According to GW (G0W0@r²SCAN), V2MoO8 (Cmm2) (+2% biaxial strain in the (010) plane) has a calculated direct band gap of 2.567 eV.
According to DFT (PBEsol), rhombohedral ScGe3S6H3 (R3m, #160) has a calculated direct band gap of 1.008 eV.
According to hybrid DFT (HSE06), Cu2HgGeSeTe3 (Cm) (+2.4% biaxial strain in the (001) plane) (remark: doubtful) has a calculated direct band gap of 0.255 eV.
According to HSE06+D3(BJ), monoclinic ruthenium tetroxide (C2/c, #15) has a calculated direct band gap of 3.571 eV and a median energy of optical transitions of 6.317 eV.
At the DD-r²SCANH level, cubic tellurium hexafluoride (Im-3m, #229) (under 6 GPa) shows a calculated direct band gap of 11.65 eV.
According to DFT (PBEsol), rhombohedral In3Ra2BaSi3H3 (R3, #146) has a calculated direct band gap of 0.767 eV.
According to r²SCAN+SOC, orthorhombic C12H14Ru (P2_12_12_1, #19) (under 4.5 GPa) has a calculated direct band gap of 3.118 eV.
According to hybrid DFT (HSE06), orthorhombic Cd2Li2KRbTe4 (C222, #21) has a calculated direct band gap of 2.231 eV, a hole eff. mass (directional harmonic avg.) of 0.527 m0, a Hill shear modulus of 8.00 GPa, a Hill Young's modulus E_H of 21.01 GPa, an isotropic Poisson ratio (VRH) of 0.314 and a longitudinal wave speed c_L in a polycrystal of 2.562 km/s.
At the rev-vdW-DF2 level, Lu2S2Te (Immm) shows a calculated direct band gap of 1.758 eV.
At the r²SCAN+D3(BJ) level, C10H10Fe (P21/c) (at 2 GPa) shows a calculated direct band gap of 3.074 eV.
At the hybrid DFT (HSE06) level, rhombohedral SnGe3Se2Te2 (R3m, #160) (-2.25% strain along [1-100], no Poisson relaxation) shows a calculated direct band gap of 0.650 eV.
At the hybrid DFT (HSE06) level, monoclinic Ge4SeTe3 (Cm, #8) ((001) in-plane biaxial strain of -2.4%) shows a calculated direct band gap of 0.901 eV, a strain energy of 6.101 meV per atom and a mean biaxial stress (tension positive) of -1.382 GPa.
According to hybrid DFT (HSE06), ScLuAl2O6 (P-3m1) has a calculated direct band gap of 5.963 eV.
At the DFT (LDA) level, Pb2Zr3O8 (C2/m) shows a calculated direct band gap of 3.299 eV.
In the lab, Ca2SnO4 (Pbam) at ambient pressure shows a band gap of 5.05 eV. According to DFT (r2SCAN), Ca2SnO4 (I4/mmm) (at 16 GPa) has a calculated direct band gap of 4.997 eV.
At the HSE03 level, monoclinic Zr2HfS3Se3 (Cm, #8) (biaxially strained by +1.6% in the (001) plane, cell otherwise fixed) shows a calculated direct band gap of 1.492 eV.
According to DFT (PBEsol), orthorhombic NaB6C (Amm2, #38) ((001) in-plane biaxial strain of +3%) has a calculated direct band gap of 1.365 eV.
At the r²SCAN0 level, tetragonal carbon diselenide (P4_2/mnm, #136) (under 3 GPa) shows a calculated direct band gap of 3.304 eV.
At the hybrid DFT (HSE06) level, monoclinic Sc8Te3Se9 (C2, #5) (biaxially strained by +4.5% in the (010) plane, cell otherwise fixed) shows a calculated direct band gap of 1.489 eV, a strain energy of 32.29 meV per atom and a mean biaxial stress (tension positive) of 4.058 GPa.
At the HSE06@PBE level, orthorhombic lithium hydrogen selenide (Pmc2_1, #26) (keeping the LiHS lattice) shows a calculated direct band gap of 3.369 eV.
According to HSE12, monoclinic Sr2Ba2Mg2P2BiSb (Cm, #8) has a calculated direct band gap of 1.238 eV.
At the B3LYP level, tetragonal tin zirconium oxide Sn2ZrO4 (P4_2/mbc, #135) shows a calculated direct band gap of 3.448 eV, a Hill shear modulus of 23.59 GPa, a Hill Young's modulus E_H of 62.15 GPa, an elastic stiffness c11 of 64.40 GPa, an elastic stiffness c12 of 54.79 GPa and an elastic stiffness c13 of 29.99 GPa.
As measured, Mg2GeO4 (spinel, Fd-3m) has an optical gap of 5.1 eV (film, spectroscopic ellipsometry). At the SCAN level, tetragonal magnesium orthogermanate (I-42d, #122) (biaxially strained by +3% in the (001) plane, cell otherwise fixed) shows a calculated direct band gap of 3.619 eV.
According to MS2, tetragonal CaB2Te4 (I4/m, #87) has a calculated direct band gap of 1.179 eV.
At the HSE12 level, KTlCl4 (I41/a) (+1.5% biaxial strain in the (100) plane) shows a calculated direct band gap of 4.254 eV.
According to RS-DDH, cubic sodium barium phosphide NaBaP (F-43m, #216) has a calculated direct band gap of 2.537 eV and a median energy of optical transitions of 4.660 eV.
At the HSE12s+SOC level, orthorhombic CH4N2Se (P2_12_12, #18) shows a calculated direct band gap of 4.126 eV.
At the DFT (r2SCAN) level, trigonal cesium sodium arsenide Cs3Na3As2 (P3m1, #156) shows a calculated direct band gap of 0.197 eV.
At the DD-RSH-CAM level, orthorhombic Pb2Cs4Cl4IBr3 (Amm2, #38) shows a calculated direct band gap of 4.304 eV and a median energy of optical transitions of 9.273 eV.
According to hybrid DFT (HSE06), SrCa2WN4 (Pmn21) has a calculated direct band gap of 3.755 eV and a median energy of optical transitions of 7.721 eV.
At the r²SCANh level, Ruddlesden-Popper Sr2TiO4 (I4/mmm) (+1.5% biaxial strain in the (001) plane) shows a calculated direct band gap of 3.344 eV.
According to BEEF-vdW, rhombohedral magnesium zinc selenide Mg4ZnSe5 (R-3m, #166) has a calculated direct band gap of 1.481 eV.